Simulation summary

At the r2SCAN+rVV10 level, C8H12BiCu2I5N4 in P-1 shows an electrons per atom (filled shells, C 2p) of 2.7, a band centre from the valence band top (filled shells, C 2p) of -6.45 eV, an electrons per atom (filled shells, N 2p) of 3.7, a band centre from the valence band top (filled shells, N 2p) of -5.28 eV, an electrons per atom (filled shells, H 1s) of 0.6 and a band centre from the valence band top (filled shells, H 1s) of -6.66 eV.

According to DFT (r2SCAN), Sc$_4$MgRu$_2$Ga in No. 166 has an electrons per atom (filled shells, Ga 4p) of 2.8 and a band centre from the Fermi level (filled shells, Ga 4p) of -2.26 eV.

According to r2SCAN+U, U2O5 in C2/c has an electrons per atom (filled shells, U 6d) of 1.5, a band centre from the valence band top (filled shells, U 6d) of -4.09 eV, an electrons per atom (filled shells, U 5f) of 2.5, a band centre from the valence band top (filled shells, U 5f) of -1.71 eV, an electrons per atom (filled shells, O 2p) of 4.5 and a band centre from the valence band top (filled shells, O 2p) of -3.21 eV.

According to DFT (r2SCAN), SrCuAuSn$_2$ in No. 119 has an electrons per atom (filled shells, Cu 3d) of 9.8, a band centre from the Fermi level (filled shells, Cu 3d) of -2.95 eV, an electrons per atom (filled shells, Au 5d) of 9.7, a band centre from the Fermi level (filled shells, Au 5d) of -5.10 eV, an electrons per atom (filled shells, Sn 5s) of 1.6 and a band centre from the Fermi level (filled shells, Sn 5s) of -7.58 eV.

According to DFT (r2SCAN), Ba$_2$Zn$_3$Ga$_4$Al in No. 115 has an electrons per atom (filled shells, Ba 5p) of 5.9, a band centre from the Fermi level (filled shells, Ba 5p) of -13.30 eV, an electrons per atom (filled shells, Zn 3d) of 10, a band centre from the Fermi level (filled shells, Zn 3d) of -7.33 eV, an electrons per atom (filled shells, Ga 4s) of 1.4 and a band centre from the Fermi level (filled shells, Ga 4s) of -5.97 eV.

At the DFT (r2SCAN) level, Cu$_2$Au$_6$Al in No. 69 shows an electrons per atom (filled shells, Cu 3d) of 9.8, a band centre from the Fermi level (filled shells, Cu 3d) of -2.64 eV, an electrons per atom (filled shells, Au 5d) of 9.7, a band centre from the Fermi level (filled shells, Au 5d) of -4.84 eV, an electrons per atom (filled shells, Al 3p) of 2.6 and a band centre from the Fermi level (filled shells, Al 3p) of -4.72 eV.

At the r2SCAN+U level, MgCr$_2$Ge$_4$O$_{12}$ in No. 5 shows an electrons per atom (filled shells, Cr 3d) of 4.0, a band centre from the valence band top (filled shells, Cr 3d) of -2.23 eV, an electrons per atom (filled shells, Ge 4s) of 0.5, a band centre from the valence band top (filled shells, Ge 4s) of -8.33 eV, an electrons per atom (filled shells, Ge 4p) of 1.0 and a band centre from the valence band top (filled shells, Ge 4p) of -5.19 eV.

At the DFT (r2SCAN) level, Sr2Ga3Si in P-6m2 shows an electrons per atom (filled shells, Ga 4s) of 1.1, a band centre from the Fermi level (filled shells, Ga 4s) of -6.95 eV, an electrons per atom (filled shells, Ga 4p) of 2.6, a band centre from the Fermi level (filled shells, Ga 4p) of -2.56 eV, an electrons per atom (filled shells, Si 3p) of 3.3 and a band centre from the Fermi level (filled shells, Si 3p) of -3.10 eV.

At the DFT (r2SCAN) level, ThCo$_2$GeC in No. 63 shows an electrons per atom (filled shells, Th 6d) of 2.7, an electrons per atom (filled shells, Th 5f) of 0.6, a band centre from the Fermi level (filled shells, Th 5f) of -2.42 eV, an electrons per atom (filled shells, Co 3d) of 7.8, a band centre from the Fermi level (filled shells, Co 3d) of -2.42 eV and an electrons per atom (filled shells, Ge 4s) of 1.4.

At the DFT (r2SCAN) level, Sc2BiN in P4/nmm shows an electrons per atom (filled shells, Sc 3d) of 1.6, a band centre from the Fermi level (filled shells, Sc 3d) of -3.08 eV, an electrons per atom (filled shells, Bi 6s) of 1.7, a band centre from the Fermi level (filled shells, Bi 6s) of -11.12 eV, an electrons per atom (filled shells, Bi 6p) of 3.9 and a band centre from the Fermi level (filled shells, Bi 6p) of -2.57 eV.

At the DFT (r2SCAN) level, La$_3$Rh$_3$Zn in No. 63 shows an electrons per atom (filled shells, La 5d) of 2.2, a band centre from the Fermi level (filled shells, La 5d) of -2.16 eV, an electrons per atom (filled shells, La 4f) of 0.2, a band centre from the Fermi level (filled shells, La 4f) of -1.92 eV, an electrons per atom (filled shells, Rh 4d) of 8.4 and a band centre from the Fermi level (filled shells, Rh 4d) of -2.28 eV.

According to DFT (r2SCAN), NbVAu in No. 42 has an electrons per atom (filled shells, Nb 4d) of 4.4, a band centre from the Fermi level (filled shells, Nb 4d) of -2.06 eV, an electrons per atom (filled shells, V 3d) of 3.9, a band centre from the Fermi level (filled shells, V 3d) of -1.43 eV, an electrons per atom (filled shells, Au 5d) of 9.6 and a band centre from the Fermi level (filled shells, Au 5d) of -5.34 eV.

At the DFT (r2SCAN) level, GaZr$_4$N$_2$S in No. 187 shows an electrons per atom (filled shells, N 2p) of 4.0, a band centre from the Fermi level (filled shells, N 2p) of -5.55 eV, an electrons per atom (filled shells, S 3p) of 4.6 and a band centre from the Fermi level (filled shells, S 3p) of -5.65 eV.

According to DFT (r2SCAN), Ce2ScB6C3 in P6/mmm has an electrons per atom (filled shells, Ce 5d) of 2.0, a band centre from the Fermi level (filled shells, Ce 5d) of -4.03 eV, an electrons per atom (filled shells, Ce 4f) of 1.0, a band centre from the Fermi level (filled shells, Ce 4f) of -0.96 eV, an electrons per atom (filled shells, Sc 3d) of 1.7 and a band centre from the Fermi level (filled shells, Sc 3d) of -2.95 eV.

At the DFT (r2SCAN) level, YNb$_2$Ge$_2$ in No. 139 shows an electrons per atom (filled shells, Y 4d) of 2.0, a band centre from the Fermi level (filled shells, Y 4d) of -2.62 eV, an electrons per atom (filled shells, Nb 4d) of 4.3, a band centre from the Fermi level (filled shells, Nb 4d) of -2.11 eV, an electrons per atom (filled shells, Ge 4s) of 1.2 and a band centre from the Fermi level (filled shells, Ge 4s) of -9.37 eV.

At the DFT (r2SCAN) level, Ti$_8$PtSn$_2$ in No. 12 shows an electrons per atom (filled shells, Ti 3d) of 2.9, a band centre from the Fermi level (filled shells, Ti 3d) of -1.39 eV, an electrons per atom (filled shells, Pt 5d) of 8.9, a band centre from the Fermi level (filled shells, Pt 5d) of -4.29 eV, an electrons per atom (filled shells, Sn 5s) of 1.4 and a band centre from the Fermi level (filled shells, Sn 5s) of -8.29 eV.

According to DFT (r2SCAN), Sc$_3$Cu$_2$Au in No. 123 has an electrons per atom (filled shells, Sc 3d) of 1.9, a band centre from the Fermi level (filled shells, Sc 3d) of -2.01 eV, an electrons per atom (filled shells, Cu 3d) of 9.7, a band centre from the Fermi level (filled shells, Cu 3d) of -3.32 eV, an electrons per atom (filled shells, Au 5d) of 9.6 and a band centre from the Fermi level (filled shells, Au 5d) of -5.30 eV.

At the r2SCAN+rVV10 level, C$_8$H$_{10}$BrNO in No. 2 shows an electrons per atom (filled shells, N 2p) of 3.9, a band centre from the valence band top (filled shells, N 2p) of -7.84 eV, an electrons per atom (filled shells, Br 4p) of 5.7 and a band centre from the valence band top (filled shells, Br 4p) of -0.32 eV.

At the r2SCAN+rVV10 level, Y$_6$Ge$_2$SbTe$_3$ in No. 12 shows an electrons per atom (filled shells, Y 4d) of 2.0, an electrons per atom (filled shells, Ge 4s) of 1.4, a band centre from the Fermi level (filled shells, Ge 4s) of -8.25 eV, an electrons per atom (filled shells, Ge 4p) of 3.3, a band centre from the Fermi level (filled shells, Ge 4p) of -1.82 eV and an electrons per atom (filled shells, Sb 5s) of 1.5.

At the r2SCAN+rVV10 level, C$_8$H$_8$BrNO in No. 2 shows an electrons per atom (filled shells, C 2p) of 2.8, a band centre from the valence band top (filled shells, C 2p) of -4.79 eV, an electrons per atom (filled shells, H 1s) of 0.6, a band centre from the valence band top (filled shells, H 1s) of -5.53 eV, an electrons per atom (filled shells, O 2p) of 4.5 and a band centre from the valence band top (filled shells, O 2p) of -4.51 eV.

According to r2SCAN+rVV10, Ti$_3$Te$_4$ in No. 12 has an electrons per atom (filled shells, Ti 3d) of 2.9, a band centre from the Fermi level (filled shells, Ti 3d) of -1.88 eV, an electrons per atom (filled shells, Te 5s) of 1.8, a band centre from the Fermi level (filled shells, Te 5s) of -11.76 eV, an electrons per atom (filled shells, Te 5p) of 4.5 and a band centre from the Fermi level (filled shells, Te 5p) of -3.44 eV.

According to DFT (r2SCAN), MgNi3Sn2 in P6/mmm has an electrons per atom (filled shells, Ni 3d) of 9.0, a band centre from the Fermi level (filled shells, Ni 3d) of -1.76 eV, an electrons per atom (filled shells, Sn 5s) of 1.5, a band centre from the Fermi level (filled shells, Sn 5s) of -8.44 eV, an electrons per atom (filled shells, Sn 5p) of 3.2 and a band centre from the Fermi level (filled shells, Sn 5p) of -4.09 eV.

According to DFT (r2SCAN), Sc$_2$Cu$_3$Al$_5$ in No. 36 has an electrons per atom (filled shells, Sc 3d) of 2.0, a band centre from the Fermi level (filled shells, Sc 3d) of -1.94 eV, an electrons per atom (filled shells, Cu 3d) of 9.7, a band centre from the Fermi level (filled shells, Cu 3d) of -3.98 eV, an electrons per atom (filled shells, Al 3p) of 2.5 and a band centre from the Fermi level (filled shells, Al 3p) of -3.33 eV.

At the DFT (r2SCAN) level, VRu$_2$P in No. 63 shows an electrons per atom (filled shells, V 3d) of 3.8, a band centre from the Fermi level (filled shells, V 3d) of -2.13 eV, an electrons per atom (filled shells, Ru 4d) of 7.3, a band centre from the Fermi level (filled shells, Ru 4d) of -3.11 eV, an electrons per atom (filled shells, P 3p) of 3.4 and a band centre from the Fermi level (filled shells, P 3p) of -5.76 eV.